{"formula": "Pt3Mg", "sg": "I4/mmm", "xc": "PBEsol", "C13 [GPa]": 171.1, "C33 [GPa]": 278.9, "C44 [GPa]": 92.72, "Poisson's ratio from the Hill-averaged bulk and shear moduli": 0.336, "polycrystalline longitudinal sound velocity [km s⁻¹]": 4.300, "vt (polycrystal) [km s⁻¹]": 2.137}
{"formula": "RbBaAs", "sg": "P6̄2m", "xc": "r2SCAN", "C13 [GPa]": 13.65, "C33 [GPa]": 46.39, "C44 [GPa]": 8.83, "Poisson's ratio from the Hill-averaged bulk and shear moduli": 0.377, "polycrystalline longitudinal sound velocity [km s⁻¹]": 2.766, "vt (polycrystal) [km s⁻¹]": 1.230}
{"formula": "BeCu₂I₄", "sg": "I4̄2m", "xc": "PBEsol", "C13 [GPa]": 23.24, "C33 [GPa]": 40.64, "C44 [GPa]": 21.22, "Poisson's ratio from the Hill-averaged bulk and shear moduli": 0.278, "polycrystalline longitudinal sound velocity [km s⁻¹]": 2.928, "vt (polycrystal) [km s⁻¹]": 1.623}
{"formula": "copper selenophosphate", "sg": "I4̄2m", "xc": "r2SCAN", "C13 [GPa]": 60.49, "C33 [GPa]": 93.58, "C44 [GPa]": 42.42, "Poisson's ratio from the Hill-averaged bulk and shear moduli": 0.316, "polycrystalline longitudinal sound velocity [km s⁻¹]": 4.538, "vt (polycrystal) [km s⁻¹]": 2.355}
{"formula": "SrTaNO₂", "sg": "P4mm", "xc": "PBEsol", "C13 [GPa]": 107.3, "C33 [GPa]": 150.6, "C44 [GPa]": 89.82, "Poisson's ratio from the Hill-averaged bulk and shear moduli": 0.259, "polycrystalline longitudinal sound velocity [km s⁻¹]": 5.890, "vt (polycrystal) [km s⁻¹]": 3.359}
{"formula": "ZrIr", "sg": "P4/mmm", "xc": "PBEsol", "C13 [GPa]": 187.9, "C33 [GPa]": 309.3, "C44 [GPa]": 54.85, "Poisson's ratio from the Hill-averaged bulk and shear moduli": 0.390, "polycrystalline longitudinal sound velocity [km s⁻¹]": 4.503, "vt (polycrystal) [km s⁻¹]": 1.913}
{"formula": "CaZn₂Ga", "sg": "R3̄m", "case": "on the lattice of CaCu2Ga", "xc": "HSE06", "C13 [GPa]": 41.27, "C33 [GPa]": 63.99, "C44 [GPa]": 26.14, "Poisson's ratio from the Hill-averaged bulk and shear moduli": 0.310, "polycrystalline longitudinal sound velocity [km s⁻¹]": 4.384, "vt (polycrystal) [km s⁻¹]": 2.299}
{"formula": "SrVFeP₂", "sg": "I4̄m2", "xc": "r2SCAN", "remark": "doubtful", "C13 [GPa]": 50.34, "C33 [GPa]": 98.78, "C44 [GPa]": 26.22, "largest atomic spin magnetic moment [μB]": 2.716, "Poisson's ratio from the Hill-averaged bulk and shear moduli": 0.292, "polycrystalline longitudinal sound velocity [km s⁻¹]": 5.074}